Crystal & Case & Theory & Remark & Solute segregation energy, referenced to a substitutional site in bulk CuAl2 (negative values favour segregation) [eV] \\
\hline
Co on the Al site at the (112)[1-10] symmetric tilt grain boundary in θ-CuAl2 & substituting for Al 0.5 Å from the boundary plane, one solute atom per 0.83 nm² & r2SCAN & not checked against measurements; a lower, rearranged form isn't counted; the solute relaxes over 1 Å off that site & -0.93 \\